First-principles data

According to DD-RSH-CAM with spin-orbit coupling, Mg$_2$Al$_2$Se$_3$S$_2$ (No. 164) has a calculated VBM–CBM gap of 2.9 eV.

According to r²SCAN, Lu$_2$Fe$_2$Ge$_2$C (No. 12) has a calculated VBM–CBM gap of 0.0 eV.

At the r2SCAN+rVV10 level, ZrRh$_3$B (No. 221) shows a calculated VBM–CBM gap of 0.0 eV.

At the r2SCANh level, Mg$_8$HgCd$_3$S$_{12}$ (No. 1) shows a calculated VBM–CBM gap of 3.3 eV.

According to GW (G0W0 from r2SCAN), K$_4$Hf$_5$O$_{12}$ (No. 164) (start: r²SCAN) has a calculated VBM–CBM gap of 5.4 eV.

At the r²SCAN level, Hf7Ir(P2O7)8 (P1) shows a calculated VBM–CBM gap of 0.6 eV.

At the r2SCANh level, Ag$_8$Cd$_{15}$Al$_8$SnS$_{32}$ (No. 82) shows a calculated VBM–CBM gap of 1.6 eV.

According to HSE, FeAlO$_3$ (No. 148) has a calculated VBM–CBM gap of 3.5 eV.